Computed values

Q: What does GGA-PBEsol give for LuFrO2 [No. 194]?
A: The elastic tensor component C13 is 35.37 GPa, the elastic tensor component C33 is 165.6 GPa, the elastic tensor component C44 is 23.39 GPa, the ν_VRH is 0.283, the polycrystalline P-wave velocity is 3.929 km s⁻¹ and the polycrystalline transverse sound velocity is 2.161 km s⁻¹.

Task: estimate the HISS result for In6P2As3Sb [No. 25].
Answer: calculated band-gap energy 0.54 eV